Simulation summary

An In atom (with a share of the trapped electrons; neighbours O at 2.14, 2.16, 2.27 and 2.35 Å; nearest metal Zn at 2.67 Å; 1.74 Å from the defect) at an O vacancy (charge 0; the missing O was bonded to 2 In and 1 Zn; nearest metals Zn at 1.6 Å, In at 1.7 Å, In at 1.8 Å, In at 3.3 Å and Zn at 3.6 Å) in amorphous ternary oxide containing indium and zinc in a mole ratio of 1 to 2 was studied in r²SCAN (remark: such values missed their lab check, which had only other elements; a learned potential made the glass), where its quadrupole coupling constant C_Q of ¹¹⁵In equals -189 MHz and its EFG tensor asymmetry equals 0.28.

An In atom (bonded to 6 O at 2.11 to 2.39 Å) in amorphous indium gallium zinc oxide with an atomic ratio of In:Ga:Zn = 2:3:1 (defect-free quenched configuration #8) was studied in LAK on r2SCAN geometries (remark: such values missed their lab check, which had only other elements; a learned potential made the glass; the sign means little, as η is near 1), where its quadrupole coupling constant C_Q of ¹¹⁵In equals -143 MHz.

An In atom (bonded to 5 O; 3.74 Å from the defect) at interstitial H (charge -1; as H on metal; nearest metals Ga at 1.6 Å, Zn at 2.4 Å, Ga at 2.8 Å, Zn at 2.9 Å and Ga at 3.0 Å) in amorphous indium gallium zinc oxide with an atomic ratio of In:Ga:Zn = 1:4:1 was studied in HSE06 on r2SCAN geometries (remark: such values missed their lab check, which had only other elements; a learned potential made the glass; usually not the lowest form at this charge), where its quadrupole coupling constant C_Q of ¹¹⁵In equals -286 MHz.

Within r²SCAN, an In atom (bonded to 5 O; 3.86 Å from the defect) at an O vacancy (charge 0; the missing O was bonded to 1 In and 2 Zn; nearest metals Zn at 1.7 Å, In at 1.8 Å, Zn at 2.4 Å, In at 3.5 Å and In at 3.5 Å) in amorphous ternary oxide containing indium and zinc in a mole ratio of 2 to 1 (remark: such values missed their lab check, which had only other elements; a learned potential made the glass; includes a lasting rearrangement of the glass) is found to have a quadrupole coupling constant C_Q of ¹¹⁵In of 307 MHz and an EFG tensor asymmetry of 0.52.

An In atom (bonded to 5 O; 2.63 Å from the defect) at an O vacancy (charge +2; the missing O was bonded to 2 In and 1 Ga; nearest metals In at 2.5 Å, Ga at 2.6 Å, In at 2.6 Å, In at 3.2 Å and In at 3.5 Å) in amorphous indium gallium zinc oxide with an atomic ratio of In:Ga:Zn = 4:1:1 was studied in r²SCAN (remark: such values missed their lab check, which had only other elements; a learned potential made the glass), where its quadrupole coupling constant C_Q of ¹¹⁵In equals 219 MHz and its EFG tensor asymmetry equals 0.89.

An In atom (bonded to 6 O; 2.58 Å from the defect) at interstitial H (charge +1; as a hydroxyl; nearest metals In at 2.6 Å, In at 2.6 Å, Ga at 2.6 Å, Ga at 2.7 Å and In at 3.0 Å) in amorphous indium gallium zinc oxide with an atomic ratio of In:Ga:Zn = 3:2:1 was studied in r²SCAN (remark: such values missed their lab check, which had only other elements; a learned potential made the glass), where its quadrupole coupling constant C_Q of ¹¹⁵In equals -211 MHz and its EFG tensor asymmetry equals 0.11.

Within LAK on r2SCAN geometries, an In atom (bonded to 6 O; 2.90 Å from the defect) at two interstitial H from a split H2 (charge 0; as one H on metal and a hydroxyl; the metals nearest to either H are In at 1.7 Å, In at 2.7 Å, In at 2.8 Å, In at 2.9 Å and In at 3.2 Å) in In2O3 in the amorphous phase (remark: such values missed their lab check, which had only other elements; a learned potential made the glass; includes a lasting rearrangement of the glass) is found to have a quadrupole coupling constant C_Q of ¹¹⁵In of 156 MHz.

An In atom (bonded to 6 O; 2.57 Å from the defect) at interstitial H (charge -1; as a hydroxyl; nearest metals Zn at 2.2 Å, In at 2.3 Å, In at 2.6 Å, In at 2.8 Å and In at 3.4 Å) in amorphous ternary oxide containing indium and zinc in a mole ratio of 5 to 1 was studied in HSE06 on r2SCAN geometries (remark: such values missed their lab check, which had only other elements; a learned potential made the glass; it may ionize in a larger cell; metals trap two of the electrons, and in HSE06 such forms are almost never as stable as charge +1), where its quadrupole coupling constant C_Q of ¹¹⁵In equals 246 MHz.

An In atom (bonded to 6 O; 3.37 Å from the defect) at interstitial H (charge -1; as H on metal; nearest metals Ga at 1.8 Å, In at 2.0 Å, In at 2.7 Å, Ga at 3.2 Å and In at 3.4 Å) in amorphous ternary oxide containing indium and gallium in a mole ratio of 1 to 2 was studied in r²SCAN (remark: such values missed their lab check, which had only other elements; a learned potential made the glass; usually not the lowest form at this charge), where its quadrupole coupling constant C_Q of ¹¹⁵In equals -142 MHz and its EFG tensor asymmetry equals 0.29.

Within LAK on r2SCAN geometries, an In atom (bonded to 5 O; to 6 O without the defect; 2.52 Å from the defect) at an O vacancy (charge +2; the missing O was bonded to 2 In and 1 Ga; nearest metals Ga at 2.0 Å, In at 2.0 Å, In at 2.5 Å, In at 3.4 Å and In at 3.4 Å) in amorphous ternary oxide containing indium and gallium in a mole ratio of 2 to 1 (remark: such values missed their lab check, which had only other elements; a learned potential made the glass) is found to have a quadrupole coupling constant C_Q of ¹¹⁵In of 281 MHz.

Within r²SCAN, an In atom (bonded to 6 O; 3.83 Å from the defect) at an O vacancy (charge +2; the missing O was bonded to 4 In; nearest metals In at 2.1 Å, In at 2.2 Å, In at 2.4 Å, In at 2.6 Å and In at 3.5 Å) in amorphous In-Ga oxide (In:Ga = 3:1) (remark: such values missed their lab check, which had only other elements; a learned potential made the glass; the structure isn't a minimum in HSE06) is found to have a quadrupole coupling constant C_Q of ¹¹⁵In of 302 MHz and an EFG tensor asymmetry of 0.51.

Within r²SCAN, an In atom (bonded to 6 O; 4.00 Å from the defect) at an O vacancy with one H 3.3 Å away (charge -1; as H on metal; the missing O was bonded to 2 Ga and 1 Zn; the metals nearest to the vacant site are Ga at 1.6 Å, In at 2.0 Å, Ga at 2.2 Å, Zn at 3.3 Å and In at 3.7 Å) in amorphous indium gallium zinc oxide with an atomic ratio of In:Ga:Zn = 10:1:1 (remark: such values missed their lab check, which had only other elements; a learned potential made the glass; it may ionize in a larger cell; metals trap two of the electrons, and in HSE06 such forms are almost never as stable as charge +1; includes a lasting rearrangement of the glass) is found to have a quadrupole coupling constant C_Q of ¹¹⁵In of -108 MHz and an EFG tensor asymmetry of 0.83.

Within r²SCAN, an In atom (bonded to 6 O; 3.62 Å from the defect) at an O vacancy (charge 0; the missing O was bonded to 3 In and 1 Ga; nearest metals In at 1.5 Å, Ga at 1.8 Å, In at 2.3 Å, In at 2.4 Å and Zn at 3.0 Å) in amorphous indium gallium zinc oxide with an atomic ratio of In:Ga:Zn = 3:1:2 (remark: such values missed their lab check, which had only other elements; a learned potential made the glass; it may ionize in a larger cell) is found to have a quadrupole coupling constant C_Q of ¹¹⁵In of 226 MHz and an EFG tensor asymmetry of 0.72.

An In atom (bonded to 6 O; 3.44 Å from the defect) at an O vacancy with one H 2.3 Å away (charge -1; as H on metal; the missing O was bonded to 2 In and 1 Ga; the metals nearest to the vacant site are Ga at 1.4 Å, In at 1.8 Å, In at 2.2 Å, Ga at 3.3 Å and Zn at 3.5 Å) in a-InGaZnO4 (cooling rate 3 K/ps) was studied in HSE06 on r2SCAN geometries (remark: such values missed their lab check, which had only other elements; a learned potential made the glass; metals trap two of the electrons, and in HSE06 such forms are almost never as stable as charge +1), where its quadrupole coupling constant C_Q of ¹¹⁵In equals 141 MHz.

Within HSE06 on r2SCAN geometries, an In atom (bonded to 6 O; 3.64 Å from the defect) at an O vacancy with one H 3.2 Å away (charge -1; as H on metal; the missing O was bonded to 1 In and 2 Ga; the metals nearest to the vacant site are In at 1.7 Å, Ga at 1.7 Å, Ga at 2.2 Å, Ga at 2.6 Å and Ga at 3.5 Å) in amorphous ternary oxide containing indium and gallium in a mole ratio of 1 to 1 (remark: such values missed their lab check, which had only other elements; a learned potential made the glass; metals trap two of the electrons, and in HSE06 such forms are almost never as stable as charge +1; includes a lasting rearrangement of the glass) is found to have a quadrupole coupling constant C_Q of ¹¹⁵In of 321 MHz.

An In atom (bonded to 4 O; to 5 O without the defect; 2.45 Å from the defect) at an O vacancy (charge 0; the missing O was bonded to 1 In, 1 Ga and 1 Zn; nearest metals Ga at 1.6 Å, Zn at 1.8 Å, In at 2.5 Å, Zn at 3.2 Å and Ga at 3.3 Å) in amorphous indium gallium zinc oxide with an atomic ratio of In:Ga:Zn = 1:2:1 was studied in LAK on r2SCAN geometries (remark: such values missed their lab check, which had only other elements; a learned potential made the glass), where its quadrupole coupling constant C_Q of ¹¹⁵In equals -222 MHz.

An In atom (bonded to 6 O; 3.42 Å from the defect) at an O vacancy (charge +2; the missing O was bonded to 1 In, 1 Ga and 1 Zn; nearest metals In at 2.1 Å, Ga at 2.1 Å, Zn at 2.4 Å, In at 3.2 Å and Ga at 3.3 Å) in amorphous indium gallium zinc oxide with an atomic ratio of In:Ga:Zn = 3:1:1 was studied in r²SCAN (remark: such values missed their lab check, which had only other elements; a learned potential made the glass; the sign means little, as η is near 1), where its quadrupole coupling constant C_Q of ¹¹⁵In equals 140 MHz and its EFG tensor asymmetry equals 0.99.

Within r²SCAN, an In atom (bonded to 5 O and 1 H; to 5 O without the defect; 2.03 Å from the defect) at interstitial H (charge -1; as H on metal; nearest metals In at 1.8 Å, In at 2.0 Å, Zn at 2.4 Å, Zn at 2.7 Å and In at 3.2 Å) in amorphous indium gallium zinc oxide with an atomic ratio of In:Ga:Zn = 2:1:2 (remark: such values missed their lab check, which had only other elements; a learned potential made the glass; usually not the lowest form at this charge) is found to have a quadrupole coupling constant C_Q of ¹¹⁵In of -83 MHz and an EFG tensor asymmetry of 0.51.

Within r²SCAN, an In atom (bonded to 6 O; 3.85 Å from the defect) at an O vacancy holding one H (charge -1; as H on metal; the missing O was bonded to 1 In and 3 Zn; nearest metals Zn at 1.9 Å, Zn at 2.1 Å, Zn at 2.1 Å, In at 2.2 Å and Zn at 3.1 Å) in amorphous ternary oxide containing indium and zinc in a mole ratio of 1 to 3 (remark: such values missed their lab check, which had only other elements; a learned potential made the glass; it may ionize in a larger cell; metals trap two of the electrons, and in HSE06 such forms are almost never as stable as charge +1) is found to have a quadrupole coupling constant C_Q of ¹¹⁵In of -212 MHz and an EFG tensor asymmetry of 0.87.

Within LAK on r2SCAN geometries, an In atom (bonded to 6 O; 3.89 Å from the defect) at an O vacancy with one H 2.0 Å away (charge -1; as H on metal; the missing O was bonded to 1 In and 3 Zn; the metals nearest to the vacant site are In at 1.6 Å, Zn at 1.9 Å, Zn at 2.1 Å, Zn at 2.6 Å and Zn at 3.3 Å) in amorphous ternary oxide containing indium and zinc in a mole ratio of 1 to 1 (remark: such values missed their lab check, which had only other elements; a learned potential made the glass; it may ionize in a larger cell; metals trap two of the electrons, and in HSE06 such forms are almost never as stable as charge +1) is found to have a quadrupole coupling constant C_Q of ¹¹⁵In of 88 MHz.